Simulation summary

r2SCAN predicts that Mn migration by the vacancy mechanism in NbSi2 in P6222 (on Nb's site, paired with a vacancy of Nb) (remark: not checked against measurements; an upper bound; a lower path may be missing; activation energies built on it missed their lab check) has a migration energy for three-dimensional diffusion of 4.71 eV and an energy of the highest solute–vacancy exchange transition state above the lowest-energy solute–vacancy pair of 4.28 eV.

r²SCAN ΔSCF on r²SCAN+rVV10 geometries gives an O atom (bonded to C, and to Si of the surface) of intact adsorbed HCHO on bare NiSi(010), in the setting Pnma, whose b is the shortest axis (coverage 0.89 per nm²) (remark: its lab check passed, but had no case like this; the thin slab distorts; the surface is metastable, as it has a lower form) an O 1s core-level binding energy (CLBE, Fermi-level reference, aligned to one measured peak) of 531.05 eV.

harmonic transition-state theory on optB88-vdW//rev-vdW-DF2 gives the reaction Al(dmap)(CH3)2* → Al(dmap)(CH3)* + CH3* on Al-terminated NiAl(100) (dmap: 1-dimethylamino-2-propoxide) (remark: the same calculation in rev-vdW-DF2 missed its lab check on barriers; no saddle, as the path falls straight to the products) a log10 of the rate constant of the forward reaction in s⁻¹ at 200 °C of 12.7, a log10 of the rate constant of the forward reaction in s⁻¹ at 300 °C of 12.7, a log10 of the rate constant of the forward reaction in s⁻¹ at 400 °C of 12.7, a log10 of the reverse rate constant in s⁻¹ at 300 °C, per site at unit coverages of 7.1 and a reactive sticking coefficient at 300 °C (log10) of 0.0.

ωB97X-D3(BJ) predicts that the gas-phase ligand transfer SiH$_2$F$_2$ + SiH$_4$ → SiH$_3$F + SiH$_3$F has an entropy of activation at 298 K and 1 bar (singlet pathway, from separated reactants) of -135.3 J/(mol K) and a change in zero-point energy on going from the free reactants to the singlet transition state of 8.0 kJ mol⁻¹.